DFT results

Calculations on Al$_{2}$CaTe$_{4}$ [I422] with PBEsol yield an atomic volume of 30 Å³/atom.